Simulation summary

compound & symmetry & theory & remark & Fr$_2$AsP$_2$–Fr$_2$BiP$_2$ mixing energy (Fmmm endmembers as reference) [meV atom⁻¹] \\
\hline
Fr$_4$BiAsP$_4$ & No. 42 & HSE06 & doubtful: the cell and its end members may not have kept one structure & 1.493 \\